## unsupported (101) nanosheet comprising 8 cationic layers of m-HfO2 (P21/c), 3 H2O adsorbed on each surface per 41 Å² cell
r2SCAN on r2SCAN+rVV10 geometries results
remark: not checked against measurements; sensitive to the arrangement of H
magnitude of the vacuum-level offset between the two faces: 0.00 eV

## the aqueous cleavage of the Si-Ge bond of Si(OH)2-Ge on an edge of a ten-atom cage cut from silicon and capped with H, as on a (100) face, with Si elsewhere (a cluster model of SiGe) by water, 3 further explicit waters, in pure water, associative path
ωB97M-V/SMD//B3LYP-D4 results
remark: this method missed its lab check; the change with temperature is unreliable; ωB97M-V's barriers for Ge and SiGe are far above those from measured etch rates
Gibbs free energy of activation ΔG‡ at 80 °C for the greatest climb from the reactants or any previously reached minimum: 57.6 kJ/mol
per-bond log10 TST rate (rate in s⁻¹) in water alone at T = 80 °C: 4.3
Gibbs free energy of activation ΔG‡ at 160 °C for the greatest climb from the reactants or any previously reached minimum: 71.5 kJ/mol
per-bond log10 TST rate (rate in s⁻¹) in water alone at T = 160 °C: 4.3

## reaction Ir(MeCp)(chd)* + O* → Ir(cyclo[C(CH2)CHCHCHCH])(chd)* + OH* on Ir(111), chd: 1,3-cyclohexadiene
harmonic transition-state theory on rev-vdW-DF2 results
remark: this method missed its lab check on barriers; an adsorbate's ring lies on the surface, and has nearly left its metal
log₁₀(k_−1/s⁻¹), reverse step, per site with θ = 1 for each reacting adsorbate, T = 300 °C: -16.1

## hydrogenated amorphous carbon with 36 atomic percent hydrogen (simulated as C96H54), reaction C=C + HBr → C(Br)-CH of one molecule with one C=C bond, at one 1.35 Å bond picked for a low transition state, with the attacked C bonded to 1 H and 2 C, and the double bond's other C to 1 H and 2 C at angles of 118° and 125° to the bond
transition-state theory on r2SCAN+rVV10 results
remark: not checked against measurements; the glass is a bond-switching model; the highest of 2 saddles; the molecule is no longer intact at the start; no tunnelling or back reaction
log10 of the attempt frequency in s⁻¹ at 25 °C, including the zero-point energy factor: 11.7
log10 of the attempt frequency in s⁻¹ at 400 °C, including the zero-point energy factor: 11.7
log10 of the attempt frequency in s⁻¹ at 900 °C, including the zero-point energy factor: 11.7